| Formula | Symmetry | System | Functional | Remark | Result |
|---|---|---|---|---|---|
| ruthenium monoaluminide (100) | Pm$\bar{3}$m | slab thickness 17.9 Å, surface cell 1×1, ions relaxed, plane spacing d = 1.49 Å at the cut, as-cut terminations Ru and Al, Ru side, Al atom at depth 1.46 Å (outermost atom at 0) | r²SCAN | r2SCAN probably overstates the clean faces' magnetism | vertical shift from the bulk lattice site (positive towards the vacuum) -0.06 Å; lateral atomic relaxation from the bulk-truncated position 0.00 Å; Bader charge 2.03 e; closest Al-Ru contact 2.549 Å; on-site magnetic moment m 0.03 μB |
| CoSi2 | - | A step (close-packed, with a square microfacet) on the (111) surface, fluorite structure, unreconstructed, terrace ending in a whole Si-Co-Si layer, one layer high, from the vicinal (112) surface with terraces 8.7 Å wide, second lowest-energy edge termination in PBEsol at midway chemical potentials, whose least coordinated atom is Si with 5 neighbours, stoichiometric, for the Si atom with 8 neighbours within 2.76 Å | GGA-PBEsol | - | displacement Δz from the ideal bulk site along the outward normal of the vicinal surface 0.09 Å; mean signed deviation of bond lengths from their bulk values 0.6 % |
| nickel monoaluminide | Pm$\bar{3}$m | step running parallel to [010] on Al-terminated (100) terraces, unreconstructed single-layer step, vicinal (201) surface, terrace width 5.7 Å, most stable edge termination in PBEsol at mid-range chemical potentials, lowest-coordinated atom 8-fold Al, deficit of 0.5 Al atoms per period relative to bulk plus terraces, for the 10-fold coordinated Ni atom (cutoff 2.98 Å) | GGA-PBEsol | - | displacement Δz from the ideal bulk site along the outward normal of the vicinal surface -0.13 Å; mean signed deviation of bond lengths from their bulk values -2.4 %; mean energy of the filled d states (E$_F$ set to zero) -2.12 eV |